Within PBE, FeSi-type OsSi in P2$_1$3 is found to have a calculated energy band gap of 0.51 eV. Experiment gives it a band gap of 0.34 eV (direct).
Within PBEsol, GeTiO$_3$ in Pm-3m (remark: doubtful) is found to have an orientationally averaged effective hole mass (harmonic average) of 1.415 mₑ.
Within HSE06@PBE, KHF$_2$ in I4/mcm (+2.4% biaxial strain in the (110) plane) is found to have a calculated energy band gap of 9.54 eV.
Within PBE, Nb$_2$TaRu$_3$ in P4/mmm is found to have a ρ$_0$ × λ (∥ c) of 8.274 10⁻¹⁶ Ω m².